one adsorbed Cu atom at an A-type step (square microfacet) of Cu(111) with an alternating Cu–Ag step edge by transition-state theory on PBEsol with r²SCAN+rVV10's prefactor (remark: the same calculation in r2SCAN+rVV10 missed its lab check on barriers; the added element's arrangement is assumed) => hop-over (roll-over) step-descent rate per path at 25 °C 0.12 s⁻¹, hop-over (roll-over) step-descent rate per path at 100 °C 58 s⁻¹, hop-over (roll-over) step-descent rate per path at 250 °C 66000 s⁻¹, hop-over (roll-over) step-descent rate per path at 400 °C 3.3e+06 s⁻¹
W (110), bare, reaction W(CO)6 → W(CO)5* + CO*, cell footprint 1.13 nm² by r²SCAN+rVV10 (remark: this method missed its lab check on barriers; a lower path may exist; other bonds change too; the adsorbed molecule has a nearly broken bond) => surface reaction barrier starting from the adsorbed state 0.11 eV
the gas-phase dissociative ionization e⁻ + Ge(OH)(OtBu) → Ge(OtBu) + OH⁺ + 2 e⁻ by r²SCAN-D4//ωB97X-D3(BJ) (remark: not checked against measurements) => thermochemical threshold at 0 K 17.41 eV
a-InGaZnO₄ (low density, 5.53 g/cc), O atom (bonded to 1 In and 2 Zn; 3.40 Å from the defect) at an O vacancy holding one H (charge -1; as H on metal; the missing O was bonded to 2 In, 1 Ga and 1 Zn; nearest metals Zn at 1.6 Å, In at 2.0 Å, In at 2.7 Å, Ga at 3.3 Å and Zn at 3.4 Å) by LAK on r²SCAN geometries (remark: such values missed their lab check; a learned potential made the glass; metals trap two of the electrons, and in HSE06 such forms are almost never as stable as charge +1; includes a lasting rearrangement of the glass) => ¹⁷O quadrupolar coupling constant C_Q 4.43 MHz
Si₂H₆ adsorbed on the Mo(110) surface precovered with 8.9 × 10^14 Cl atoms/cm², 1.12 nm² of surface per periodic cell by rev-vdW-DF2 (remark: an adsorbed state may be short-lived) => total net Bader charge summed over the adsorbate atoms 0.01 e, change in surface work function after adsorption 0.01 eV, highest harmonic wavenumber of the adsorbate 2163 1/cm
Ir3Sn7 [Im-3m], r2SCAN structure by HSE06 (remark: its Fermi surface is small, so slight doping could change this greatly) => average carrier speed at the Fermi level 3.86 ×10⁵ m/s
gaseous SiCl4(NCMe), NCMe: acetonitrile by PBE0-D3(BJ) => shortest Si-Cl bond length (center to ligand) 2.011 Å, largest Si-Cl separation between central Si and a ligand Cl 2.024 Å, Si-N internuclear separation (center-ligand) 3.934 Å, intrinsic atomic orbital (IAO) charge of the central Si atom 1.13 e, net Bader charge on the Si center 2.96 e
Cl-passivated Si₀.₇₅Ge₀.₂₅(001)-(2×1) strained to the Si lattice constant (−1.0%), reaction SiCl2(g) + Cl* → SiCl3* (insertion in a surface bond) at a surface Si atom, cell cross-section 2.36 nm² parallel to the surface by r²SCAN+rVV10 (remark: one random arrangement of the alloy) => R(Si-Si) in the transition-state geometry, new bond 2.74 Å, d(Si–Cl) at the TS (bond formed) 2.51 Å, transition-state interatomic distance of the Si–Cl bond broken in the reaction 2.20 Å, lower-bound estimate of the transition structure's imaginary frequency 78 1/cm